Simulation summary

TiN(111) bearing a full monolayer of O on the next N sites, one third of them capped with H, vs. amorphous SiO₂ at 4.1 OH/nm², initial uptake of MoCl5 after the inhibitor trimethoxy(propyl)silane (100 Pa; a full layer wherever it stays), at 10 Pa precursor by transition-state theory on rev-vdW-DF2//r2SCAN+rVV10 (no better than guessing on published processes) (remark: this method missed its lab check on sticking probabilities; first steps on ideal surfaces, not a film's selectivity; one patch of a glass that a learned potential made; the slab has a lower form; this approach missed its lab check on selectivity; uptake on SiO2 may be too low; uptake on oxidised TiN is rough) -> log₁₀ of the uptake-rate ratio of oxidized TiN to SiO₂ at 250 °C 2.0, log₁₀ of the uptake-rate ratio of oxidized TiN to SiO₂ at 400 °C 2.5, log₁₀ of the uptake-rate ratio of oxidized TiN to SiO₂ at 550 °C 2.8